At the DFT-PBEsol level, Zr$_{2}$VCN$_{2}$(010) (space group Imm2) (9.0 Å thick film) shows an E$_{vac}$ − E$_{F}$ of 3.02 eV.
At the DFT-r2SCAN level, the (110) surface of TiV4Pt5 (space group P4/mmm) (5.7 Å film) shows an E$_{vac}$ − E$_{F}$ of 4.58 eV.
According to MS-B86bl, Ca$_{2}$RuGa$_{3}$(10$\bar{1}$0) (space group P6$_{3}$/mmc) (4.7 Å thick film) has an E$_{vac}$ − E$_{F}$ of 2.43 eV.
At the DFT-PBEsol level, a (110) film of K$_{2}$NaZnF$_{6}$ (thickness ≈ 9 Å, Cl substituted for the outermost F) shows an E$_{vac}$ − E$_{F}$ of 6.07 eV.
At the DFT-PBEsol level, a neutral Te vacancy (site 2 of 3) in a sheet of Mo$_{2}$SeTe$_{3}$ (supercell size: 36 atoms) (remark: doubtful) shows an E$_{vac}$ − E$_{F}$ of 4.54 eV.
At the DFT-HSE06 level, the (001) surface of AgSn2Bi (space group Cmcm) (17.1 Å film) shows an E$_{vac}$ − E$_{F}$ of 4.10 eV.
At the r²SCAN+rVV10 level, HfCoAl(10$\bar{1}$0) (space group P$\bar{6}$2m) (11.8 Å thick film) shows an E$_{vac}$ − E$_{F}$ of 4.19 eV.
According to HISS, Ir$_{5}$Rh$_{4}$(100) (space group I4/mmm) (12.1 Å thick film) has an E$_{vac}$ − E$_{F}$ of 4.44 eV.
According to DFT-PBEsol, an I substitutional on Te (6-fold site) in a sheet of GdTe$_{3}$ (substitution level 1/24) (remark: doubtful) has an E$_{vac}$ − E$_{F}$ of 4.86 eV.
At the DFT-HSE06 level, Nb$_{3}$WMo$_{6}$(010) (space group P2$_{1}$/m) (9.0 Å thick film) shows an E$_{vac}$ − E$_{F}$ of 4.47 eV.
At the DFT-PBEsol level, Mo$_{3}$Zn$_{2}$N(001) (space group P4$_{1}$32) (8.4 Å thick film) shows an E$_{vac}$ − E$_{F}$ of 4.39 eV.
According to HSE12s, Cu$_{5}$Si(10$\bar{1}$0) (space group P$\bar{6}$2m) (7.6 Å thick film) has an E$_{vac}$ − E$_{F}$ of 4.17 eV.
At the MS-B86bl level, Ag$_{3}$SF$_{2}$(010) (space group Immm) (4.9 Å thick film) (remark: doubtful) shows an E$_{vac}$ − E$_{F}$ of 5.00 eV.
At the DFT-PBEsol level, Ag$_{4}$Al$_{3}$(010) (space group Cm) (5.9 Å thick film) shows an E$_{vac}$ − E$_{F}$ of 4.20 eV.
According to DFT-PBEsol, Ti$_{5}$In$_{6}$(001) (space group Immm) (13.2 Å thick film) has an E$_{vac}$ − E$_{F}$ of 3.97 eV.
According to HISS, the (101) surface of V5S4 (space group I4/m) (8.8 Å film) has an E$_{vac}$ − E$_{F}$ of 3.71 eV.